Relaxed structures from a DFT study of these cases:
- tetrakis(dimethylamido)hafnium adsorbed on a full inhibitor layer of 1,2-ethanedithiol (bound by ethanedithiol + OH* → C2H5S2* + H2O; 3.3 per nm²) on amorphous HfO2 with 6.7 OH per nm²
- the reaction [C2H4S2]H* + Hf(NMe2)4 → [C2H4S2]Hf(NMe2)3* + HNMe2 (Hf(NMe2)4 = tetrakis(dimethylamido)hafnium) at a full inhibitor layer of 1,2-ethanedithiol (bound by ethanedithiol + OH* → C2H5S2* + H2O; 3.3 per nm²) on amorphous HfO2 with 6.7 OH per nm²
- the reaction Hf(NMe2)4 → HfC8H24N4(H)* (in which the surface's O-H bond parts, with what it took from the surface in brackets; Hf(NMe2)4 = tetrakis(dimethylamido)hafnium) at a full inhibitor layer of 1,2-ethanedithiol (bound by ethanedithiol + OH* → C2H5S2* + H2O; 3.3 per nm²) on amorphous HfO2 with 6.7 OH per nm²
- the reaction O-H* + Hf(NMe2)4 → O-Hf(NMe2)3* + HNMe2 (Hf(NMe2)4 = tetrakis(dimethylamido)hafnium) at a full inhibitor layer of 1,2-ethanedithiol (bound by ethanedithiol + OH* → C2H5S2* + H2O; 3.3 per nm²) on amorphous HfO2 with 6.7 OH per nm²
- the reaction O-H* + Hf(NMe2)4 → O-Hf(NMe2)3* + HNMe2 (Hf(NMe2)4 = tetrakis(dimethylamido)hafnium) at a full inhibitor layer of 1,2-ethanedithiol (bound by ethanedithiol + OH* → C2H5S2* + H2O; 3.3 per nm²), less one molecule per cell, on amorphous HfO2 with 6.7 OH per nm²
- the reaction Hf(NMe2)4 → HfC8H24N4(H)* (in which the surface's O-H bond parts, with what it took from the surface in brackets; Hf(NMe2)4 = tetrakis(dimethylamido)hafnium) at a full inhibitor layer of 1,2-ethanedithiol (bound by ethanedithiol + OH* → C2H5S2* + H2O; 3.3 per nm²), less one molecule per cell, on amorphous HfO2 with 6.7 OH per nm²
- the reaction [C2H4S2]H* + Hf(NMe2)4 → [C2H4S2]Hf(NMe2)3* + HNMe2 (Hf(NMe2)4 = tetrakis(dimethylamido)hafnium) at a full inhibitor layer of 1,2-ethanedithiol (bound by ethanedithiol + OH* → C2H5S2* + H2O; 3.3 per nm²), less one molecule per cell, on amorphous HfO2 with 6.7 OH per nm²

They can include metastable forms and reference structures, such as a clean host or a free molecule. Learned potentials proposed many of the starting structures, and made any amorphous part.

A slab (C14H47Hf29N3O59S8), relaxed in r2SCAN+rVV10 with the first 49 atoms held:
160
Lattice="11.0452 0 0 -0.3012 10.8186 0 0 0 32.5" pbc="T T F"
H 3.936 6.808 6
O 4.147 7.473 6.655
H 0.503 1.544 7.021
H 2.618 3.776 7.005
O 1.034 0.885 7.479
O 1.971 3.436 7.627
H 6.892 8.544 7.691
O 1.544 9.102 7.869
O 9.528 8.735 8.066
Hf 3.057 7.979 8.209
H 4.377 10.627 8.22
O 2.018 6.307 8.3
O 4.565 9.685 8.312
O 6.901 8.257 8.61
Hf -0.088 9.996 8.559
O 10.165 4.413 8.75
Hf 2.333 1.742 8.914
O 4.261 1.958 8.916
Hf 1.026 4.792 8.981
H 6.879 6.044 8.958
O 9.872 0.572 9.287
O 6.962 5.309 9.578
O 7.571 2.533 9.751
Hf 8.725 8.243 9.782
O 1.72 0.124 9.932
Hf 5.617 9.168 10.042
O 1.548 3.061 10.13
Hf 8.717 4.309 10.109
O 3.958 7.954 10.117
Hf 5.618 2.347 10.356
O 9.403 6.454 10.389
O 10.53 9.066 10.431
O 5.564 0.263 10.567
Hf 8.797 1.012 10.78
O 7.66 9.826 10.836
O 0.983 5.385 10.872
O 5.046 4.194 10.951
O 6.887 7.56 10.973
O 9.74 2.813 11.216
Hf 6.206 5.764 11.69
O 1.466 8.172 11.661
Hf 0.733 10.249 11.7
Hf -0.152 6.857 11.828
Hf 0.517 3.438 11.92
O 7.726 4.499 11.956
O 4.279 2.079 12.061
O 6.846 1.814 12.203
Hf 3.387 7.977 12.179
O 5.192 9.052 12.168
O 10.014 0.189 12.226
O 1.031 1.512 12.349
O 4.187 6.129 12.36
O 10.279 5.037 12.601
O 2.817 10.176 12.569
Hf 5.171 0.299 12.711
Hf 3.967 3.937 12.751
O 9.406 8.112 12.803
Hf 7.375 8.712 12.78
O 2.045 4.134 13.154
O 6.816 6.845 13.441
Hf 7.487 3.091 13.599
O 5.773 4.444 13.643
O 6.689 10.439 13.586
O 0.452 9.911 13.718
O 0.421 6.83 13.91
Hf 10.803 1.068 13.98
O 8.874 1.782 14.183
O -0.014 3.154 14.205
O 2.998 8.097 14.258
H 5.588 5.019 14.412
O 3.843 2.846 14.546
O 4.386 0.126 14.636
Hf 10.291 5.123 14.588
Hf 10.15 8.585 14.749
O 8.288 4.72 14.778
Hf 2.222 10.056 14.769
O 6.411 1.883 14.871
O 7.915 8.648 14.935
O 1.597 1.249 15.034
Hf 1.928 3.345 15.097
Hf 7.924 0.275 15.275
O 3.323 5.289 15.31
Hf 7.536 6.618 15.302
O 9.599 10.503 15.293
Hf 1.922 6.814 15.402
O 9.568 6.795 15.624
O 0.839 4.995 15.835
O 0.918 8.607 15.831
Hf 4.677 1.662 15.957
O 5.872 6.039 16.154
O 3.098 3.133 16.935
H 6.615 3.144 17.03
O 5.633 3.244 17.016
Hf 4.466 4.995 16.976
S 5.932 10.489 17.098
S 8.615 1.931 17.226
H 1.091 1.317 17.286
S 2.792 10.748 17.327
H 8.826 4.358 17.648
S 3.063 7.068 17.713
H 0.454 10.463 17.692
H 2.804 2.843 17.839
C 1.435 0.479 17.891
S 8.526 5.572 18.174
H 0.498 5.476 18.309
H 6.27 7.475 18.367
C 8.28 0.817 18.634
H 8.642 10.77 18.557
C 6.84 0.342 18.694
H 6.168 1.152 18.986
H 1.917 4.706 19.036
H 6.572 3.32 19.133
C 1.212 5.532 19.131
C 1.938 6.858 19.147
H 1.239 7.695 19.116
O 6.576 7.92 19.161
C 1.377 0.834 19.366
H 6.448 10.339 19.409
S 5.072 5.18 19.468
H 0.38 1.218 19.599
H 8.526 1.336 19.566
H 4.237 9.45 19.631
H 3.644 1.484 19.693
C 6.564 4.174 19.806
C 7.895 4.905 19.756
S 2.503 2.179 19.865
H 2.575 6.959 20.03
H 1.266 10.796 20.01
H 8.674 4.224 20.109
H 8.67 8.656 20.152
H 2.607 9.264 20.26
H 7.915 5.758 20.437
S 0.228 5.285 20.638
C 3.656 9.413 20.556
H 6.45 3.804 20.828
Hf 5.882 7.448 20.989
H 3.718 10.398 21.048
C 8.623 8.995 21.189
H 8.766 10.089 21.202
N 4.111 8.353 21.427
H 1.271 5.099 21.466
H 9.475 8.559 21.735
N 7.359 8.621 21.78
H 4.083 5.33 22.266
N 6.082 5.968 22.445
H 2.27 8.056 22.421
H 5.221 4.02 22.597
C 3.326 8.285 22.64
C 4.998 5.082 22.809
H 7.627 4.59 22.927
H 8.096 6.303 22.919
C 7.241 9.116 23.135
C 7.285 5.614 23.165
H 3.341 9.241 23.185
H 7.298 10.215 23.171
H 3.709 7.511 23.307
H 6.286 8.816 23.577
H 8.042 8.728 23.785
H 4.775 5.142 23.887
H 7.131 5.644 24.255

A slab (C16H54Hf29N4O59S8), relaxed in r2SCAN+rVV10 with the first 49 atoms held:
170
Lattice="11.0452 0 0 -0.3012 10.8186 0 0 0 32.5" pbc="T T F"
H 3.936 6.808 6
O 4.147 7.473 6.655
H 0.503 1.544 7.021
H 2.618 3.776 7.005
O 1.034 0.885 7.479
O 1.971 3.436 7.627
H 6.892 8.544 7.691
O 1.544 9.102 7.869
O 9.528 8.735 8.066
Hf 3.057 7.979 8.209
H 4.377 10.627 8.22
O 2.018 6.307 8.3
O 4.565 9.685 8.312
O 6.901 8.257 8.61
Hf -0.088 9.996 8.559
O 10.165 4.413 8.75
Hf 2.333 1.742 8.914
O 4.261 1.958 8.916
Hf 1.026 4.792 8.981
H 6.879 6.044 8.958
O 9.872 0.572 9.287
O 6.962 5.309 9.578
O 7.571 2.533 9.751
Hf 8.725 8.243 9.782
O 1.72 0.124 9.932
Hf 5.617 9.168 10.042
O 1.548 3.061 10.13
Hf 8.717 4.309 10.109
O 3.958 7.954 10.117
Hf 5.618 2.347 10.356
O 9.403 6.454 10.389
O 10.53 9.066 10.431
O 5.564 0.263 10.567
Hf 8.797 1.012 10.78
O 7.66 9.826 10.836
O 0.983 5.385 10.872
O 5.046 4.194 10.951
O 6.887 7.56 10.973
O 9.74 2.813 11.216
Hf 6.206 5.764 11.69
O 1.466 8.172 11.661
Hf 0.733 10.249 11.7
Hf -0.152 6.857 11.828
Hf 0.517 3.438 11.92
O 7.726 4.499 11.956
O 4.279 2.079 12.061
O 6.846 1.814 12.203
Hf 3.387 7.977 12.179
O 5.192 9.052 12.168
O 9.998 0.194 12.245
O 1.028 1.508 12.351
O 4.184 6.139 12.352
O 10.283 5.033 12.602
O 2.813 10.194 12.568
Hf 5.123 0.297 12.691
Hf 3.972 3.954 12.747
O 9.4 8.118 12.779
Hf 7.369 8.71 12.766
O 2.038 4.123 13.151
O 6.804 6.87 13.466
Hf 7.48 3.089 13.61
O 5.788 4.406 13.599
O 6.666 10.459 13.554
O 0.448 9.919 13.715
O 0.392 6.849 13.904
Hf 10.818 1.083 13.985
O 8.875 1.76 14.239
O -0.017 3.152 14.242
O 2.978 8.12 14.245
O 3.878 2.847 14.504
H 5.71 4.892 14.506
O 4.393 0.158 14.645
Hf 10.272 5.117 14.59
Hf 10.123 8.596 14.727
O 8.303 4.68 14.808
Hf 2.215 10.085 14.769
O 7.922 8.732 14.888
O 6.488 1.91 15.03
O 1.61 1.239 15.059
Hf 1.97 3.384 15.141
Hf 7.925 0.195 15.199
O 3.249 5.308 15.256
O 9.626 10.532 15.341
Hf 7.475 6.596 15.353
Hf 1.878 6.835 15.367
O 9.51 6.812 15.588
O 0.888 8.624 15.831
O 0.802 5.019 15.862
O 5.872 5.506 15.861
Hf 4.626 1.728 15.981
O 3.149 3.142 16.866
Hf 4.35 4.856 16.929
H 6.54 3.339 16.971
S 5.909 10.373 17.015
H 6.446 8.451 17.111
O 5.627 3.152 17.225
O 6.924 7.585 17.228
S 2.887 10.743 17.312
H 1.177 1.281 17.371
S 8.679 1.605 17.574
S 3.137 7.093 17.575
H 6.389 7.03 17.86
H 0.027 9.885 17.932
C 1.729 0.677 18.095
H 8.689 3.925 18.113
H 9.726 1.034 18.346
S 8.669 5.271 18.263
H 0.308 7.713 18.253
H 0.559 6.042 18.689
C 0.562 10.424 18.717
C 6.636 10.594 18.671
H 6.664 1.901 18.806
H 7.425 9.851 18.802
C 7.471 1.174 18.863
H 2.147 1.339 18.853
C 0.756 7.067 19.008
C 2.243 7.321 19.148
S 5.228 5.72 19.211
H 2.086 4.539 19.298
H 1.192 9.72 19.252
H 5.842 10.388 19.395
H 0.778 2.575 19.462
H 6.5 3.69 19.549
H 2.445 8.346 19.458
H 7.989 1.27 19.821
H 3.106 3.197 19.816
S 10.686 0.227 19.931
C 7.888 5.306 19.909
H 2.708 6.657 19.877
C 6.507 4.684 19.992
C 2.262 3.825 20.105
H 10.669 4.532 20.061
H 7.857 6.365 20.172
H 3.684 10.029 20.214
H 3.806 0.955 20.333
N 1.068 2.996 20.343
H 10.728 8.628 20.519
H 8.567 4.825 20.616
S -0.118 7.29 20.595
C -0.071 3.803 20.815
C 3.854 0.035 20.929
H 10.125 3.143 21.016
H 2.515 4.357 21.02
H 6.239 4.582 21.048
H 4.766 0.09 21.546
H 0.21 4.325 21.728
N 2.369 10.682 21.742
Hf 1.227 1.266 21.868
H 9.12 1.025 21.963
H 2.577 8.592 21.978
H 4.143 2.092 22.557
C 2.457 9.502 22.58
H 3.921 3.824 22.851
C 9.378 0.766 22.992
N 2.181 2.628 23.099
N 10.809 0.815 23.197
C 3.614 2.816 23.179
H 1.544 9.379 23.167
H 8.672 10.58 23.183
H 3.31 9.564 23.271
H 1.677 4.631 23.615
H 8.852 1.466 23.66
C 1.506 3.591 23.944
H 0.429 3.412 23.953
H 3.978 2.697 24.212
C 0.109 0.516 24.574
H 1.189 0.582 24.725
H 10.528 10.324 24.86
H 1.865 3.528 24.983
H 10.679 1.222 25.272

A slab (C8H30Hf28O59S8), relaxed in r2SCAN+rVV10 with the first 49 atoms held:
133
Lattice="11.0452 0 0 -0.3012 10.8186 0 0 0 30" pbc="T T F"
H 3.936 6.808 6
O 4.147 7.473 6.655
H 0.503 1.544 7.021
H 2.618 3.776 7.005
O 1.034 0.885 7.479
O 1.971 3.436 7.627
H 6.892 8.544 7.691
O 1.544 9.102 7.87
O 9.528 8.735 8.066
Hf 3.057 7.979 8.209
H 4.377 10.627 8.22
O 2.018 6.307 8.3
O 4.565 9.685 8.312
O 6.901 8.257 8.61
Hf -0.088 9.996 8.559
O 10.165 4.413 8.75
Hf 2.333 1.742 8.914
O 4.261 1.958 8.916
Hf 1.026 4.792 8.981
H 6.879 6.044 8.958
O 9.872 0.572 9.287
O 6.962 5.309 9.578
O 7.571 2.533 9.751
Hf 8.725 8.243 9.782
O 1.72 0.124 9.932
Hf 5.617 9.168 10.042
O 1.548 3.061 10.13
Hf 8.717 4.309 10.109
O 3.958 7.954 10.117
Hf 5.618 2.347 10.356
O 9.403 6.454 10.389
O 10.53 9.066 10.431
O 5.564 0.263 10.567
Hf 8.797 1.012 10.78
O 7.66 9.826 10.836
O 0.983 5.385 10.872
O 5.046 4.194 10.951
O 6.887 7.56 10.973
O 9.74 2.813 11.216
Hf 6.206 5.764 11.69
O 1.466 8.172 11.661
Hf 0.733 10.249 11.7
Hf -0.152 6.857 11.828
Hf 0.517 3.438 11.92
O 7.726 4.499 11.956
O 4.279 2.079 12.061
O 6.846 1.814 12.203
Hf 3.387 7.977 12.179
O 5.192 9.052 12.168
O 10.009 0.193 12.234
O 1.033 1.509 12.35
O 4.182 6.13 12.356
O 10.277 5.035 12.592
O 2.813 10.176 12.572
Hf 5.166 0.296 12.694
Hf 3.983 3.947 12.753
O 9.399 8.119 12.784
Hf 7.363 8.711 12.786
O 2.048 4.125 13.152
O 6.806 6.868 13.478
Hf 7.479 3.098 13.607
O 5.783 4.408 13.604
O 6.668 10.454 13.582
O 0.452 9.912 13.712
O 0.401 6.839 13.9
Hf 10.808 1.071 13.979
O 8.867 1.763 14.214
O -0.025 3.153 14.196
O 2.98 8.089 14.247
H 5.72 4.906 14.5
O 4.388 0.101 14.635
O 3.857 2.873 14.587
Hf 10.254 5.124 14.578
Hf 10.128 8.59 14.72
O 8.295 4.693 14.79
Hf 2.212 10.042 14.758
O 6.417 1.897 14.942
O 7.918 8.716 14.912
O 1.609 1.25 15.043
Hf 1.901 3.372 15.09
Hf 7.947 0.243 15.257
O 3.242 5.268 15.313
O 9.627 10.509 15.301
Hf 7.496 6.633 15.382
Hf 1.888 6.807 15.38
O 9.527 6.812 15.586
O 0.785 4.996 15.844
O 0.902 8.611 15.824
Hf 4.649 1.638 15.935
O 5.885 5.527 15.859
O 3.031 3.126 16.947
Hf 4.44 4.872 16.942
S 5.9 10.452 17.099
H 6.509 3.026 17.224
O 5.531 3.06 17.25
O 6.916 7.62 17.246
H 6.481 8.514 17.208
H 1.074 1.242 17.33
S 8.656 1.741 17.34
S 2.803 10.704 17.351
S 3.2 7.093 17.567
H 0.47 10.378 17.716
H 2.711 2.845 17.839
H 8.707 3.946 17.847
C 1.443 0.401 17.917
H 6.427 7.058 17.902
S 8.713 5.279 18.14
H 0.448 7.923 18.098
H 0.516 6.23 18.575
H 8.564 10.511 18.6
C 6.787 0.243 18.722
C 8.261 0.6 18.702
C 0.782 7.243 18.883
H 6.182 1.117 18.972
C 2.274 7.378 19.119
S 5.317 5.618 19.22
C 1.414 0.723 19.398
H 6.578 3.544 19.365
H 2.535 8.39 19.436
H 6.276 10.274 19.45
H 0.395 0.981 19.696
H 8.53 1.072 19.653
H 3.609 1.604 19.665
C 8.005 5.105 19.811
S 2.41 2.178 19.879
C 6.612 4.506 19.878
H 2.643 6.668 19.858
H 1.446 10.699 20.006
H 8.019 6.112 20.231
H 8.701 4.497 20.395
S -0.189 7.532 20.396
H 0.119 8.832 20.541
H 6.362 4.333 20.929

A slab (C16H54Hf29N4O59S8), relaxed in r2SCAN+rVV10 with the first 49 atoms held:
170
Lattice="11.0452 0 0 -0.3012 10.8186 0 0 0 32.5" pbc="T T F"
H 3.936 6.808 6
O 4.147 7.473 6.655
H 0.503 1.544 7.021
H 2.618 3.776 7.005
O 1.034 0.885 7.479
O 1.971 3.436 7.627
H 6.892 8.544 7.691
O 1.544 9.102 7.869
O 9.528 8.735 8.066
Hf 3.057 7.979 8.209
H 4.377 10.627 8.22
O 2.018 6.307 8.3
O 4.565 9.685 8.312
O 6.901 8.257 8.61
Hf -0.088 9.996 8.559
O 10.165 4.413 8.75
Hf 2.333 1.742 8.914
O 4.261 1.958 8.916
Hf 1.026 4.792 8.981
H 6.879 6.044 8.958
O 9.872 0.572 9.287
O 6.962 5.309 9.578
O 7.571 2.533 9.751
Hf 8.725 8.243 9.782
O 1.72 0.124 9.932
Hf 5.617 9.168 10.042
O 1.548 3.061 10.13
Hf 8.717 4.309 10.109
O 3.958 7.954 10.117
Hf 5.618 2.347 10.356
O 9.403 6.454 10.389
O 10.53 9.066 10.431
O 5.564 0.263 10.567
Hf 8.797 1.012 10.78
O 7.66 9.826 10.836
O 0.983 5.385 10.872
O 5.046 4.194 10.951
O 6.887 7.56 10.973
O 9.74 2.813 11.216
Hf 6.206 5.764 11.69
O 1.466 8.172 11.661
Hf 0.733 10.249 11.7
Hf -0.152 6.857 11.828
Hf 0.517 3.438 11.92
O 7.726 4.499 11.956
O 4.279 2.079 12.061
O 6.846 1.814 12.203
Hf 3.387 7.977 12.179
O 5.192 9.052 12.168
O 10.01 0.194 12.232
O 1.035 1.51 12.348
O 4.182 6.129 12.358
O 10.277 5.034 12.591
O 2.815 10.177 12.57
Hf 5.167 0.294 12.693
Hf 3.983 3.946 12.754
O 9.397 8.119 12.783
Hf 7.363 8.711 12.787
O 2.049 4.125 13.156
O 6.804 6.867 13.478
Hf 7.483 3.098 13.607
O 5.782 4.407 13.61
O 6.669 10.456 13.583
O 0.452 9.914 13.708
O 0.396 6.84 13.898
Hf 10.81 1.071 13.978
O 8.869 1.763 14.214
O -0.024 3.153 14.194
O 2.984 8.089 14.243
H 5.714 4.903 14.504
O 4.394 0.104 14.634
O 3.856 2.871 14.588
Hf 10.253 5.124 14.578
Hf 10.129 8.588 14.719
O 8.292 4.692 14.792
Hf 2.213 10.041 14.753
O 7.916 8.716 14.912
O 1.607 1.251 15.044
O 6.426 1.901 14.951
Hf 1.901 3.369 15.096
Hf 7.952 0.239 15.26
O 3.246 5.266 15.326
O 9.629 10.506 15.294
Hf 7.493 6.632 15.384
Hf 1.89 6.805 15.375
O 9.525 6.811 15.588
O 0.786 4.994 15.836
O 0.905 8.612 15.811
Hf 4.659 1.643 15.932
O 5.879 5.536 15.877
O 3.038 3.127 16.96
Hf 4.43 4.884 16.963
S 5.92 10.456 17.113
H 6.507 3.06 17.219
H 6.518 8.522 17.22
S 8.695 1.723 17.34
O 5.53 3.074 17.257
O 6.941 7.623 17.253
S 2.811 10.695 17.324
H 1.135 1.296 17.355
S 3.127 7.069 17.582
H 0.473 10.442 17.747
H 8.662 3.897 17.849
H 0.363 7.695 17.848
C 1.481 0.439 17.93
H 2.782 2.816 17.861
H 6.447 7.068 17.911
S 8.693 5.232 18.146
H 8.589 10.507 18.629
C 6.811 0.261 18.731
C 8.29 0.601 18.713
H 0.432 6.217 18.809
C 0.661 7.282 18.812
H 6.218 1.146 18.968
C 2.137 7.541 19.05
S 5.305 5.663 19.238
H 2.334 8.605 19.184
C 1.498 0.747 19.417
H 6.503 3.558 19.396
H 3.8 1.268 19.511
H 6.286 10.301 19.466
H 8.558 1.088 19.657
H 0.537 1.184 19.702
C 7.985 5.072 19.816
S 2.738 1.993 19.917
C 6.572 4.524 19.898
H 2.522 6.986 19.906
S 10.652 8.152 20.032
H 1.345 10.664 20.011
H 1.264 4.491 20.13
H 8.044 6.078 20.237
H 8.655 4.434 20.401
H 10.699 4.928 20.711
H 6.325 4.367 20.953
C 0.664 4.664 21.036
H 10.048 10.505 21.139
H 3.241 5.245 21.381
H 0.611 3.703 21.576
N 1.23 5.712 21.861
H 2.176 9.261 21.928
C 10.01 10.552 22.225
C 2.585 5.388 22.252
Hf 0.02 7.287 22.33
H 8.659 9.048 22.308
H 7.863 7.101 22.414
H 9.654 0.553 22.54
H -0.03 10.748 22.6
H 2.618 4.452 22.833
H 7.693 5.39 22.77
N 9.549 9.257 22.753
H 3.004 6.187 22.866
C 2.347 9.109 22.999
C 8.144 6.327 23.132
H 3.365 8.703 23.114
N 9.578 6.207 23.261
H 2.335 10.099 23.481
N 1.349 8.219 23.555
H 9.48 4.137 23.704
H -0.049 4.936 24.149
C 9.914 5.071 24.097
H 7.652 6.559 24.092
C 9.322 9.359 24.204
H 8.593 10.141 24.446
H 8.981 8.402 24.594
H 10.272 9.606 24.678
C 1.57 7.956 24.957
H 9.535 5.193 25.124
H 2.556 7.499 25.136
H 0.81 7.272 25.345
H 1.53 8.876 25.562

A slab (C14H47Hf29N3O59S8), relaxed in r2SCAN+rVV10 with the first 49 atoms held:
160
Lattice="11.0452 0 0 -0.3012 10.8186 0 0 0 32.5" pbc="T T F"
H 3.936 6.808 6
O 4.147 7.473 6.655
H 0.503 1.544 7.021
H 2.618 3.776 7.005
O 1.034 0.885 7.479
O 1.971 3.436 7.627
H 6.892 8.544 7.691
O 1.544 9.102 7.869
O 9.528 8.735 8.066
Hf 3.057 7.979 8.209
H 4.377 10.627 8.22
O 2.018 6.307 8.3
O 4.565 9.685 8.312
O 6.901 8.257 8.61
Hf -0.088 9.996 8.559
O 10.165 4.413 8.75
Hf 2.333 1.742 8.914
O 4.261 1.958 8.916
Hf 1.026 4.792 8.981
H 6.879 6.044 8.958
O 9.872 0.572 9.287
O 6.962 5.309 9.578
O 7.571 2.533 9.751
Hf 8.725 8.243 9.782
O 1.72 0.124 9.932
Hf 5.617 9.168 10.042
O 1.548 3.061 10.13
Hf 8.717 4.309 10.109
O 3.958 7.954 10.117
Hf 5.618 2.347 10.356
O 9.403 6.454 10.389
O 10.53 9.066 10.431
O 5.564 0.263 10.567
Hf 8.797 1.012 10.78
O 7.66 9.826 10.836
O 0.983 5.385 10.872
O 5.046 4.194 10.951
O 6.887 7.56 10.973
O 9.74 2.813 11.216
Hf 6.206 5.764 11.69
O 1.466 8.172 11.661
Hf 0.733 10.249 11.7
Hf -0.152 6.857 11.828
Hf 0.517 3.438 11.92
O 7.726 4.499 11.956
O 4.279 2.079 12.061
O 6.846 1.814 12.203
Hf 3.387 7.977 12.179
O 5.192 9.052 12.168
O 10.014 0.193 12.229
O 1.037 1.51 12.351
O 4.182 6.129 12.357
O 10.277 5.034 12.592
O 2.815 10.177 12.572
Hf 5.169 0.296 12.694
Hf 3.982 3.945 12.755
O 9.398 8.118 12.783
Hf 7.363 8.712 12.785
O 2.049 4.125 13.16
O 6.802 6.868 13.476
Hf 7.484 3.101 13.603
O 5.781 4.408 13.61
O 6.672 10.456 13.58
O 0.451 9.914 13.709
O 0.396 6.837 13.9
Hf 10.812 1.072 13.98
O 8.871 1.764 14.197
O -0.023 3.153 14.196
O 2.982 8.086 14.244
H 5.716 4.901 14.505
O 4.398 0.099 14.636
O 3.856 2.869 14.588
Hf 10.252 5.122 14.579
Hf 10.126 8.587 14.72
O 8.292 4.694 14.792
Hf 2.215 10.039 14.752
O 6.424 1.899 14.941
O 7.917 8.715 14.908
O 1.606 1.251 15.051
Hf 1.902 3.367 15.101
Hf 7.954 0.248 15.254
O 3.247 5.266 15.337
O 9.628 10.507 15.297
Hf 7.492 6.635 15.377
Hf 1.887 6.803 15.379
O 9.524 6.809 15.593
O 0.784 4.992 15.841
O 0.904 8.611 15.808
Hf 4.663 1.64 15.932
O 5.889 5.531 15.882
O 3.046 3.119 16.962
Hf 4.44 4.876 16.966
S 5.952 10.475 17.13
H 6.52 3.045 17.216
O 6.933 7.625 17.244
H 6.523 8.53 17.223
S 8.695 1.79 17.296
O 5.541 3.068 17.252
S 2.822 10.677 17.314
H 1.16 1.296 17.409
S 3.13 7.057 17.588
H 0.489 10.443 17.788
H 2.803 2.803 17.866
H 8.728 3.963 17.904
H 6.45 7.072 17.908
H 0.511 8.107 17.917
C 1.512 0.427 17.964
S 8.72 5.287 18.241
H 0.352 6.503 18.623
H 8.659 10.568 18.566
C 6.879 0.289 18.733
C 8.351 0.652 18.674
C 0.712 7.516 18.809
H 6.278 1.165 18.986
C 2.203 7.532 19.096
S 5.302 5.643 19.247
H 2.546 8.536 19.347
H 6.517 3.545 19.381
C 1.583 0.713 19.454
H 3.882 1.264 19.485
H 6.387 10.326 19.474
H 8.641 1.131 19.615
H 0.626 1.116 19.794
H 1.367 4.573 19.839
S 2.82 1.977 19.909
C 6.562 4.496 19.912
C 7.973 5.057 19.888
H 2.489 6.839 19.89
H 1.478 10.627 20.03
S 10.756 8.301 20.138
H 10.805 5.039 20.386
H 8.015 6.043 20.358
H 8.632 4.397 20.458
C 0.716 4.609 20.724
H 0.516 3.574 21.04
H 6.286 4.307 20.954
H 3.312 4.909 21.432
N 1.292 5.404 21.794
H 2.503 8.379 22.138
C 2.576 4.92 22.248
Hf 0.091 6.954 22.182
H 7.496 7.195 22.545
H 2.5 3.896 22.637
H 7.979 4.749 22.841
H 8.817 8.342 22.795
H 2.953 5.563 23.045
N 9.387 6.319 22.963
C 8.409 7.378 23.131
C 2.23 8.717 23.146
H 2.167 9.814 23.113
H 9.645 4.261 23.218
C 8.891 5.033 23.388
N 0.978 8.116 23.569
H 3.059 8.445 23.815
H 8.115 7.499 24.184
H 8.638 5.03 24.458
C 0.585 8.533 24.894
H 0.45 9.623 24.952
H 10.691 8.056 25.179
H 1.343 8.26 25.643
